Calculated properties

transition state for F diffusion into Al-terminated NiAl(100), F areal density 1.5 nm⁻², path endpoints: lowest-energy subsurface sites ≤ 2.15 Å and 2.15–4.3 Å deep / rev-vdW-DF2 / largest displacement of a host atom: 0.52 Å / strain energy of the host lattice: 1.81 eV
subsurface interstitial H under the Si-terminated C49-TiSi2(021) surface, axes a < c < b, 1.2 H atoms/nm², most stable site up to 2.37 Å deep / rev-vdW-DF2 (remark: the real surface would probably be partly covered by its own adatoms) / largest displacement of a host atom: 0.24 Å / strain energy of the host lattice: 0.19 eV
subsurface N interstitial in Ru(10-10), weakest-bound N at 10.1 atoms/nm² (7/cell), most stable subsurface site at depth ≤ 2.15 Å, others still adsorbed / rev-vdW-DF2 (remark: metastable, as a structure with another adatom moved lies lower) / largest displacement of a host atom (in the cell, from all its N atoms together): 0.89 Å / strain energy of the host lattice (in the cell, from all its N atoms together): 3.09 eV
the transition state for diffusion of N into the stepped Mo(321) surface, the most weakly bound atom of an adsorbed layer of 5.4 N atoms/nm² (3 per cell), with the others left on the surface, between its most stable site on the surface and that up to 2.15 Å deep / rev-vdW-DF2 (remark: a whole plane shifted sideways, so it may depend on the slab's size; the highest saddle may be that of a move along the surface; the saddle leads to a state with another adatom moved) / largest displacement of a host atom (in the cell, from all its N atoms together): 1.46 Å / strain energy of the host lattice (in the cell, from all its N atoms together): 3.56 eV
saddle point for N migration into the Si/Ti-terminated (210) surface of TiSi, axes b < c < a, the most weakly bound atom of an adsorbed layer of 10.3 N atoms/nm² (10 per cell), with the others left on the surface, between its most stable site up to 2.15 Å deep and that 2.15 to 4.3 Å deep / rev-vdW-DF2 (remark: the layer reconstructs the surface, and other reconstructions may be lower) / largest displacement of a host atom (in the cell, from all its N atoms together): 2.19 Å / strain energy of the host lattice (in the cell, from all its N atoms together): 9.84 eV
interstitial N beneath the Al-terminated (110) surface of γ-TiAl, indices of the four-atom cell, the most weakly bound atom of an adsorbed layer of 4.4 N atoms/nm² (3 per cell), with the others left on the surface, most stable site up to 2.15 Å deep / rev-vdW-DF2 / largest displacement of a host atom (in the cell, from all its N atoms together): 0.27 Å / strain energy of the host lattice (in the cell, from all its N atoms together): 0.65 eV
P adatom on the ferromagnetic Ni(100) surface, P areal density 1.8 nm⁻², minimum-energy site / rev-vdW-DF2 / largest displacement of a host atom: 0.08 Å / strain energy of the host lattice: 0.08 eV
subsurface C interstitial in W(100), 1.2 carbon atoms per nm², in the most stable of the sites lying 2.15 to 4.3 Å under the surface / rev-vdW-DF2 / largest displacement of a host atom: 0.48 Å / strain energy of the host lattice: 1.86 eV